Computed values

We ran r²SCAN on t-phase HfO<sub>2</sub> (P42/nmc) with 25 cation % Zr filled layer by layer into adjacent cation planes stacked along [100] of the polar phase (fully relaxed Hf<sub>24</sub>Zr<sub>8</sub>O<sub>64</sub> supercell) (remark: the same calculation in r2SCAN+rVV10 missed its lab check) and found that its total energy difference with respect to the polar Pca2_1 polymorph is 69.9 meV per formula unit.